{"compound": "GaAlPSb", "space_group": "Pmm2", "method": "MACE-MPA-0 (machine-learned potential)", "formation energy from the elements [eV/atom]": -0.29}
{"compound": "V2Fe12Ni9B6", "space_group": "Fm-3m", "method": "PBE", "formation energy from the elements [eV/atom]": -0.21}
{"compound": "hexagonal FeTaSe4", "space_group": "P-6m2", "method": "rev-vdW-DF2", "formation energy from the elements [eV/atom]": -0.52}
{"compound": "CsRbSn2Cl6", "space_group": "P4/mmm", "method": "PET-OMat-S (machine-learned potential)", "formation energy from the elements [eV/atom]": -1.59}
{"compound": "trigonal In2AlN3", "space_group": "P3m1", "method": "RPBE", "remark": "doubtful: it includes the strain energy of another functional's geometry", "formation energy from the elements [eV/atom]": -0.11}
{"compound": "Pt2BeSi", "space_group": "Fm-3m", "method": "PBEsol", "formation energy from the elements [eV/atom]": -0.52}
{"compound": "Al3Cu2", "space_group": "P-3m1", "method": "r2SCAN", "remark": "doubtful: it includes the strain energy of another functional's geometry", "formation energy from the elements [eV/atom]": -0.19}
{"compound": "Hg3STe2", "space_group": "P3m1", "method": "PBE+D3", "formation energy from the elements [eV/atom]": -0.10}
{"compound": "orthorhombic TiTaS4", "space_group": "Cmmm", "method": "MACE-MPA-0 (machine-learned potential)", "formation energy from the elements [eV/atom]": -1.05}
{"compound": "hexagonal WHfS2Te2", "space_group": "P-6m2", "method": "rev-vdW-DF2", "formation energy from the elements [eV/atom]": -0.64}
{"compound": "ferroelectric LiTaO3", "space_group": "R3c", "system": "started as Cc", "method": "PBE", "formation energy from the elements [eV/atom]": -2.73, "experiment": "formation enthalpy = -1419.2 kJ/mol, or -2.9418 eV/atom (hexagonal, 298 K)"}
{"compound": "tetragonal ordered Ca2Sb0.5As0.5", "space_group": "I4mm", "method": "PBE+D3", "formation energy from the elements [eV/atom]": -0.95}
{"compound": "TiMo2N3", "space_group": "P-6m2", "method": "PBE", "formation energy from the elements [eV/atom]": -0.75}
{"compound": "orthorhombic Ba2SrTi3O9", "space_group": "Amm2", "method": "PBE", "formation energy from the elements [eV/atom]": -3.14}
{"compound": "Fe4SeTe3", "space_group": "P-6m2", "method": "AM05", "remark": "doubtful: it includes the strain energy of another functional's geometry", "formation energy from the elements [eV/atom]": 0.05}
{"compound": "monoclinic RuNi3Ge2Si2", "space_group": "Pm", "method": "LDA", "remark": "doubtful: it includes the strain energy of another functional's geometry", "formation energy from the elements [eV/atom]": -0.48}
{"compound": "cubic MgSc4P4O", "space_group": "P-43m", "method": "MACE-MPA-0 (machine-learned potential)", "formation energy from the elements [eV/atom]": -1.18}
{"compound": "hexagonal ScAuC", "space_group": "P63mc", "method": "PBE", "formation energy from the elements [eV/atom]": 0.09}
{"compound": "orthorhombic K3PS2Se2", "space_group": "Fmm2", "method": "LDA", "formation energy from the elements [eV/atom]": -0.98}
{"compound": "NaV2O5", "space_group": "Pmmn", "system": "started as Pmmn", "method": "PBE", "remark": "doubtful: it includes the strain energy of another functional's geometry", "formation energy from the elements [eV/atom]": -2.34}
{"compound": "La2CoTiS6", "space_group": "P4/mmm", "method": "PBEsol", "formation energy from the elements [eV/atom]": -1.43}
{"compound": "orthorhombic Ta2S5", "space_group": "Pbam", "method": "PBEsol", "formation energy from the elements [eV/atom]": -0.65}
{"compound": "hexagonal CoAgAl6", "space_group": "P-6m2", "method": "PET-OMat-S (machine-learned potential)", "formation energy from the elements [eV/atom]": -0.06}
{"compound": "In3BN4", "space_group": "P3m1", "method": "SevenNet-0 (machine-learned potential)", "formation energy from the elements [eV/atom]": 0.18}
{"compound": "monoclinic ordered Na0.5Li0.5VO3", "space_group": "C2/c", "method": "PBE+U", "formation energy from the elements [eV/atom]": -2.42}
{"compound": "TaVN2", "space_group": "Imm2", "method": "PW91", "formation energy from the elements [eV/atom]": -1.40}
{"compound": "KLiTa2O6", "space_group": "R3", "method": "optB88-vdW", "remark": "doubtful: it includes the strain energy of another functional's geometry", "formation energy from the elements [eV/atom]": -3.00}
{"compound": "orthorhombic HfTa3Si4", "space_group": "Pmmm", "method": "PET-OMAD-S (machine-learned potential)", "formation energy from the elements [eV/atom]": -0.35}
{"compound": "La3TiO6", "space_group": "P3m1", "method": "PBE", "formation energy from the elements [eV/atom]": -3.13}
{"compound": "orthorhombic ordered Cd0.6Zn0.2Hg0.2Se0.2Te0.8", "space_group": "C222", "method": "PET-OMat-S (machine-learned potential)", "formation energy from the elements [eV/atom]": -0.43}
{"compound": "rhombohedral Lu4IrCuZn2", "space_group": "R-3m", "method": "r2SCAN+SOC", "remark": "doubtful: it includes the strain energy of another functional's geometry", "formation energy from the elements [eV/atom]": -0.56}
{"compound": "trigonal PbSiCSn", "space_group": "P3m1", "method": "PBE", "formation energy from the elements [eV/atom]": 0.47}